We ran r2SCAN+rVV10 on the Bi_Mo defect (site 2 of 2) in Zn₃Mo₂O₉ [P2₁/m, no. 11] (1 of 4 replaced) and found that its net spin magnetization integrated over the cell is 1 μB and its max. atomic spin moment m_s is 0.221 μB.
When the Bi_Se defect (site 3 of 7) in Cd₅Zn₂Se₇ [R3m, no. 160] (1 of 21 replaced) is calculated with DFT (PBEsol) (remark: doubtful: this method may have relaxed the cell to another structure than the given one), the substitution energy E_sub is 2.4 eV.
We ran DFT (PBEsol) on PtSe [Fm3̄m, no. 225] and found that its average volume per atom is 18 Å^3/atom.
We ran DFT-LDA on TiWSi(100) [Pnma, no. 62] (film thickness 10.0 Å) and found that its DOS within ~0.2 eV of E_F is 0.706 states/eV per atom.
We ran r2SCAN+rVV10 on the (010) surface of Mg2ZrO4 [C2/m] (5.0 Å film) and found that its VBM depth below vacuum is 3.9 eV.
We ran MACE-MPA-0+D3(BJ) (machine-learned potential) on SrZnO₂(101̄0) [P3₁21, no. 152] (film thickness 11.4 Å) and found that its surface energy per unit area is 1.2 J/m².
When BeCdSSe [P3m1, no. 156] is calculated with PET-OMAD-S (machine-learned potential), the elastic constant C44 is 24.68 GPa, the ν_H is 0.323, the polycrystalline P-wave velocity is 4.529 km/s, the transverse acoustic velocity v_T in polycrystalline form is 2.317 km/s and the Debye temperature from elastic wave velocities is 282.0 K.
When SrY₄Se₅(110) [C2/m, no. 12] (film thickness 7.7 Å) is calculated with HSE06 hybrid DFT (remark: doubtful: it includes the strain energy of another functional's geometry), the surface energy per unit area is 0.9 J/m².
When ZrTi₄Ir [C2/m, no. 12] is calculated with BEEF-vdW, the DOS within ~0.2 eV of E_F is 1.164 states/eV per atom.
We ran SevenNet-0 (machine-learned potential) on ScPd4Au3 [I4/mmm] and found that its elastic constant C44 is 50.04 GPa, its ν_H is 0.400, its polycrystalline P-wave velocity is 3.765 km/s, its transverse acoustic velocity v_T in polycrystalline form is 1.535 km/s and its Debye temperature from elastic wave velocities is 202.2 K.
We ran DFT (PBEsol) on the (001) surface of ScNbGe [P4/nmm] (14.8 Å film) and found that its DOS within ~0.2 eV of E_F is 0.899 states/eV per atom.
When CoPd(101̄0) [P3̄m1, no. 164] (film thickness 9.1 Å) is calculated with WC, the magnetic moment is 1.1 μB/atom.
When Zr3RuZn2 [P4/mmm] is calculated with PET-OMAD-S (machine-learned potential), the average volume per atom is 18 Å^3/atom.
When the (001) surface of YIr4Ga6 [I-42m] (9.2 Å film) is calculated with r2SCAN meta-GGA, the DOS within ~0.2 eV of E_F is 0.497 states/eV per atom.
When the neutral V_In defect (site 2 of 3) in In₅Al [Cmmm, no. 65] (simulation box of 36 atoms) is calculated with r2SCAN meta-GGA, the DOS within ~0.4 eV of E_F is 0.434 states/eV per atom.
When Ti₂Nb₅Mo(100) [I4/mmm, no. 139] (film thickness 11.4 Å) is calculated with r2SCAN meta-GGA, the DOS within ~0.2 eV of E_F is 1.478 states/eV per atom.
We ran r2SCAN meta-GGA on the neutral Mg_Al defect in MgY₂AlN [P4/mmm, no. 123] (40-atom host supercell, chemical potentials taken from the elemental phases) and found that its ΔE_f is 1.3 eV.
When SrInGaO₄ [Imma, no. 74] is calculated with r2SCAN meta-GGA, the transverse acoustic velocity v_T in polycrystalline form is 2.313 km/s and the Debye temperature from elastic wave velocities is 325.0 K.
We ran DFT (PBEsol) on a neutral N vacancy (site 3 of 6) in ZrTi4NbN6 [P3m1] (48-atom cell) (remark: doubtful: the cells may differ in a second way, such as a distortion that only some of them made, so their differences needn't come from the stated change) and found that its DOS within ~0.4 eV of E_F is 0.401 states/eV per atom.
When Co₃IrAl₂Ga₂ [Pmmm, no. 47] is calculated with optB86b-vdW, the DOS within ~0.4 eV of E_F is 0.499 states/eV per atom, the spin polarization near the Fermi level is 3.64 % and the max. atomic spin moment m_s is 0.144 μB.
We ran DFT (PBEsol) on Ti₆Fe₂CoIr₃ [I4mm, no. 107] and found that its formation enthalpy is -0.6 eV atom⁻¹.
Measurements on undoped MgTiO3 (geikielite, R-3) find a band gap of 3.7 eV. We ran HSE06 hybrid DFT on Er substituting for Mg in LiNbO3-type MgTiO3 [R3c] (1 in 8) (remark: doubtful) and found that its theoretical maximum gap around the Fermi energy is 2.170 eV.
When Au₈Al [C2/m, no. 12] is calculated with r2SCAN meta-GGA, the formation enthalpy is -0.1 eV atom⁻¹.
When the Ga_Mg defect (site 2 of 5) in Mg₁₄InSn [P4/mmm, no. 123] (1 of 28 replaced) is calculated with GAM, the substitution energy E_sub is -0.3 eV.
We ran HSE06 hybrid DFT on HfTiGe₂Se₈ [I4̄, no. 82] and found that its DOS within ~0.4 eV of E_F is 0.154 states/eV per atom.
When BaPbAl4O8 [Pm] is calculated with M05-2X, the theoretical energy band gap is 8.6 eV.
When ZnIn2Se3S [Cm] is calculated with HSE06 hybrid DFT, the theoretical energy band gap is 1.9 eV.
When B₂AsP [P4̄m2, no. 115] is calculated with WC, the BP–BAs mixing energy (F4̄3m endmembers as reference) is 14.03 meV atom⁻¹.
We ran PET-OMat-S (machine-learned potential) on the Pd_Zr defect in Zr₃O [P6₃22, no. 182] (1 of 18 replaced) and found that its substitution energy E_sub is 0.5 eV.
We ran DFT-LDA on AuSn₂Sb(112̄0) [R3̄m, no. 166] (film thickness 8.4 Å) (remark: doubtful: it includes the strain energy of another functional's geometry) and found that its surface energy per unit area is 0.8 J/m².
When Sr₄SnO₆ [R3̄c, no. 167] is calculated with DFT (PBEsol), the average volume per atom is 15 Å^3/atom.
We ran r2SCAN meta-GGA on the Fe_Zn defect (site 3 of 4) in Zn₆SSe₅ [Pmm2, no. 25] (1 of 24 replaced) and found that its a-axis length is 3.970 Å, its unit-cell parameter b is 11.92 Å, its length of lattice vector c is 5.626 Å, its average distance from the dopant site to its 4 nearest neighbors is 2.449 Å and its per-atom volume change ΔV/V_0 is 0.061 %.